Q: What does r2SCAN+U give for the (210) spinel Cr2CdO4 surface (remark: may be polar)?
A: The surface energy is 1.9 J m⁻².

Q: What does r2SCAN give for the (110) AlPd6Y12 surface (space group Im-3, cubic)?
A: The surface energy is 1.1 J m⁻².

Task: estimate the r2SCAN+rVV10 result for the (101) PdCuSbS3 surface (space group P212121, orthorhombic).
Answer: surface energy 0.6 J m⁻²

Task: estimate the r2SCAN+rVV10 result for the (0001) Cd2Na7 surface (space group P-3m1, trigonal) (remark: perhaps lowered by a distortion).
Answer: surface energy 0.3 J m⁻²